| Crystal | Space group | Case | Theory | Remark | Result |
|---|---|---|---|---|---|
| antimony phosphate | P21/m, monoclinic | - | r2SCAN+rVV10 | - | formation energy -2.07 eV per atom |
| Sn6SiO8 | F-43m, cubic | (110) face, 2 Sn termination above O, from the bulk band edges | HSE06 | - | electron affinity 3.11 eV |
| Ti2NbC2 | C2/c, monoclinic | - | r2SCAN | - | formation energy -0.78 eV per atom |
| α-quartz germanium dioxide | - | In_i migration, q=+3 | CCSD(T) embedded in RPA+ | this method missed its lab check | migration barrier (along [0 0 1]) 0.45 eV |
| Cu2TiSe3 | C2/m, monoclinic | F_Se defect, most favourable growth environment for this defect, position 4i, (x, y, z) = (0.09, 0, 0.84) | r2SCAN with HSE06 band edges | further charges may be stable | formation energy with Fermi level in mid gap 1.54 eV |
| B2TeO5 | C2/c, monoclinic | - | r2SCAN+rVV10 | - | layer electron affinity 3.20 eV; layer thickness between outermost nuclei 3.67 Å; layer spacing in the crystal 4.61 Å; shortest contact between layers 2.83 Å |
| Bi12SnO20 | I23, cubic | - | r2SCAN | - | energy above hull 16 meV/atom; cohesive energy 3.98 eV/atom; density 9.06 g/cm³; formation energy with spin-orbit coupling -1.169 eV/atom |
| lead phosphate | C2/c, monoclinic | - | r2SCAN+rVV10 | - | exfoliation energy 42.9 meV/Å²; exfoliation energy 88 meV/atom; exfoliation energy without relaxing the layer 51.9 meV/Å² |
| SrB2S4 | P21/c, monoclinic | Si_B defect, reduced coordinates (0.47, 0.58, 0.57), position 4e | HSE06 | - | transition level above valence band (+1/-1) 2.47 eV; transition level below conduction band (+1/-1) 1.36 eV |
| α-La2W2O9 | - | (100) face, O termination above La, from the bulk band edges | r2SCAN | - | electron affinity 3.18 eV |
| FeOTe | Pmma | (010) surface, ending in FeO over Te | r2SCAN+rVV10 | - | work function 4.15 eV |
| GaNb4S8 | F-43m, cubic | (111) face, Ga termination above S | r2SCAN | - | work function 5.42 eV |